Simulation summary

Calculations on tetragonal Ni2SrSi2 in I4/mmm with r2SCAN meta-GGA yield an average volume per atom of 16.6 Å^3/atom.